Simulation summary

| Crystal | Space group | System | Method | Remark | E_surf [J/m^2] |
|---|---|---|---|---|---|
| Ga5PAs2Sb2 | I-4m2 | (100) surface, 6.2 Å film | DFT (PBEsol) | - | 0.66 |
| trigonal Te | P3121 | (0001)-oriented surface, 4.0 Å film | WC | doubtful: it includes the strain energy of another functional's geometry | 0.66 |